{"compound": "PbSe", "space_group": "Pm-3m", "method": "LDA", "remark": "doubtful", "density of states within about 0.4 eV of the Fermi level [states/eV per atom]": 0.397}
{"compound": "Mn5Sn3", "space_group": "P63/mcm", "method": "PBEsol", "density of states within about 0.4 eV of the Fermi level [states/eV per atom]": 0.688, "spin polarisation near the Fermi level [%]": -39.09, "largest spin moment on one atom [μB]": 3.282}
{"compound": "InAgS", "space_group": "Cmme", "method": "PBE", "remark": "doubtful", "density of states within about 0.4 eV of the Fermi level [states/eV per atom]": 0.164}
{"compound": "HgAgBrI", "space_group": "P3m1", "method": "LDA", "remark": "doubtful", "density of states within about 0.4 eV of the Fermi level [states/eV per atom]": 0.528}
{"compound": "Zr5CuSn3", "space_group": "P63/mcm", "system": "ε_[0001] = -1.5%, uniaxial", "method": "r2SCAN", "density of states within about 0.4 eV of the Fermi level [states/eV per atom]": 0.726, "energy relative to the unstrained cell [meV/atom]": 3.084, "uniaxial stress, positive in tension [GPa]": -3.060}
{"compound": "FeSb", "space_group": "Cmcm", "system": "-2.4% biaxial strain parallel to (001)", "method": "r2SCAN", "density of states within about 0.4 eV of the Fermi level [states/eV per atom]": 0.675, "largest spin moment on one atom [μB]": 2.029}
{"compound": "Ru2CoNiSi8", "space_group": "P4mm", "method": "SCAN", "density of states within about 0.4 eV of the Fermi level [states/eV per atom]": 0.384}
{"compound": "Ir5Co3Al8", "space_group": "Amm2", "system": "+1% biaxial strain parallel to (100)", "method": "PBE", "density of states within about 0.4 eV of the Fermi level [states/eV per atom]": 0.306}
{"compound": "TiSn3Te8", "space_group": "R-3m", "method": "r2SCAN", "density of states within about 0.4 eV of the Fermi level [states/eV per atom]": 0.648}
{"compound": "Fe2PtPd", "space_group": "Cmcm", "method": "WC", "density of states within about 0.4 eV of the Fermi level [states/eV per atom]": 0.775, "spin polarisation near the Fermi level [%]": -50.05, "largest spin moment on one atom [μB]": 2.989}
{"compound": "Si2GeSn", "space_group": "Cm", "system": "ε_[100] = -1%, uniaxial", "method": "PBEsol", "density of states within about 0.4 eV of the Fermi level [states/eV per atom]": 0.117, "energy relative to the unstrained cell [meV/atom]": 0.671, "uniaxial stress, positive in tension [GPa]": -0.835}
{"compound": "zeta phase FeZn13", "system": "+0.5% biaxial strain parallel to (001)", "method": "PBEsol", "density of states within about 0.4 eV of the Fermi level [states/eV per atom]": 0.300, "mean in-plane stress, positive in tension [GPa]": 0.852}
{"compound": "NiPtAg2Co4", "space_group": "P4/mmm", "method": "PBEsol", "density of states within about 0.4 eV of the Fermi level [states/eV per atom]": 1.409, "spin polarisation near the Fermi level [%]": -76.07, "largest spin moment on one atom [μB]": 1.768}
{"compound": "W2SeO9", "space_group": "Cmmm", "system": "same cell size and shape as W2CrO9", "method": "PBE", "remark": "doubtful", "density of states within about 0.4 eV of the Fermi level [states/eV per atom]": 0.224}
{"compound": "Co4Hf4Si7", "space_group": "I4/mmm", "system": "ε_[001] = -1%, uniaxial", "method": "PBEsol", "density of states within about 0.4 eV of the Fermi level [states/eV per atom]": 0.431, "energy relative to the unstrained cell [meV/atom]": 1.533, "uniaxial stress, positive in tension [GPa]": -3.661}
{"compound": "BaTiIr6Si4", "space_group": "P6/mmm", "method": "r2SCAN", "remark": "doubtful", "density of states within about 0.4 eV of the Fermi level [states/eV per atom]": 0.554}
{"compound": "NaHg3O2", "space_group": "Pmma", "method": "PBE+D3(BJ)", "density of states within about 0.4 eV of the Fermi level [states/eV per atom]": 0.388}
{"compound": "W3SnSe3Te5", "space_group": "Pm", "method": "r²SCAN+D3(BJ)", "density of states within about 0.4 eV of the Fermi level [states/eV per atom]": 0.370}
{"compound": "MnFe2Pt2Co7", "space_group": "Pmm2", "system": "under +4.5% shear between [100] and [010]", "method": "r2SCAN", "density of states within about 0.4 eV of the Fermi level [states/eV per atom]": 0.762, "spin polarisation near the Fermi level [%]": -59.03, "largest spin moment on one atom [μB]": 3.721}
{"compound": "HfTi3Si4", "space_group": "P21/m", "system": "+1.5% biaxial strain parallel to (001)", "method": "PBE", "density of states within about 0.4 eV of the Fermi level [states/eV per atom]": 0.419, "energy relative to the unstrained cell [meV/atom]": 5.820, "mean in-plane stress, positive in tension [GPa]": 4.291}
{"compound": "W3MoSi8", "space_group": "P2/m", "system": "-1.2% biaxial strain parallel to (010)", "method": "PBEsol", "density of states within about 0.4 eV of the Fermi level [states/eV per atom]": 0.111, "energy relative to the unstrained cell [meV/atom]": 7.341, "mean in-plane stress, positive in tension [GPa]": -7.567}
{"compound": "Y2Ru3Fe3Si4", "space_group": "P2/m", "method": "revPBE+U", "density of states within about 0.4 eV of the Fermi level [states/eV per atom]": 0.775, "spin polarisation near the Fermi level [%]": -36.81, "largest spin moment on one atom [μB]": 1.493}
{"compound": "Fe4Co3Ni", "space_group": "Im-3m", "method": "RPBE", "density of states within about 0.4 eV of the Fermi level [states/eV per atom]": 0.886, "spin polarisation near the Fermi level [%]": -65.76, "largest spin moment on one atom [μB]": 2.799}
{"compound": "Fe6SnGe2Si3", "space_group": "P3m1", "method": "revPBE", "density of states within about 0.4 eV of the Fermi level [states/eV per atom]": 0.843, "spin polarisation near the Fermi level [%]": -58.38, "largest spin moment on one atom [μB]": 1.217}